DFT results

Crystal & Symmetry & measured & Method & Calculated least direct gap [eV] & Calculated band gap with spin-orbit coupling [eV] & Density [g/cm³] & Energy above competing phases [meV/atom] \\
\hline
LiCaGaN2 & P21/c & LiCaGaN2 (monoclinic): density 4.042 g/cm³ (173 K, calculated from X-ray cell) & r2SCANh & 3.52 & 3.52 & 4.13 & -42 \\